[PET-OMat-S (machine-learned potential)] orthorhombic PtTe2 in Pnnm, #58 (remark: without LO-TO splitting): highest zone-center phonon frequency = 155 cm-1
[SevenNet-0 (machine-learned potential)] monoclinic Pd4AuSn in C2/m, #12, +1.5% uniaxial strain along [001]: lowest optical phonon at the zone centre (negative if imaginary) = 65.07 cm⁻¹
[OFR2] orthorhombic ordered AlSnSe1.5S0.5 in Fmm2, #42, -4.5% uniaxial strain along [010]: density of states within about 0.2 eV of the Fermi level = 0.231 states/eV per atom, energy relative to the unstrained cell = 5.483 meV/atom, uniaxial stress, positive in tension = -1.883 GPa
[PET-OMAD-S (machine-learned potential)] HfIrRh2 in P4/mmm: shear modulus (Hill average) = 128.3 GPa, Young's modulus (Hill average) = 327.6 GPa, elastic constant C11 = 357.0 GPa, elastic constant C12 = 195.1 GPa, elastic constant C13 = 180.7 GPa, elastic constant C33 = 370.7 GPa
[HSE06] tetragonal CaFeCoP2 in I-4m2, #119: bulk modulus = 131 GPa
[HSE12s] orthorhombic ordered Ba0.5Ca0.5 in Pmmn, #59, on the lattice of BaSr: density of states within about 0.2 eV of the Fermi level = 1.044 states/eV per atom, mean Fermi velocity = 2.431 10⁵ m/s
[HSE12] rhombohedral BaMgS2O8 in R-3, #148, +2.4% biaxial strain in the (10-10) plane, other dimensions held: calculated smallest direct gap = 8.476 eV
[rev-vdW-DF2] Co5As in Cmmm: net magnetic moment = 0.96 μB/atom